Formula, Case, Theory, Remark, Isotropic ²⁷Al HFCC [MHz], b(²⁷Al) = (A_∥ − A_iso)/2 [MHz]
sapphire (alumina), "Re-on-Al substitution, charge +1, spin 3/2, about C3 symmetry, nucleus: Al with 6 O at 1.84 to 1.99 Å, 3.56 Å from the atom with the most spin, mean of 3 alike", DD-PBE0 on HSE06 geometries, the isotropic part lacks core polarization, 4.19, 0.73
wurtzite aluminum nitride, "Ge-on-Al substitution neighboring a B-on-Al substitution, charge 0, spin 1/2, about C1 symmetry, nucleus: Al with 4 N at 1.88 to 1.89 Å, 3.18 Å from the atom with the most spin", hybrid DFT (HSE06), this charge is never the stable one; the isotropic part lacks core polarization, 16.4, 1.37